DFT results

According to TM, Sr2PbB3P3O15 (C2) (remark: doubtful: it includes the strain energy of another functional's geometry) has an energy of mixing from PbBPO5 and SrBPO5 in the P3221 structure of 0.103 meV/atom.